First-principles data

| crystal | space group | theory | average of the 12 shortest interatomic distances from the Ni site [Å] |
|---|---|---|---|
| Au2AgNiIn2 | C2 | DFT (PBEsol) | 2.925 |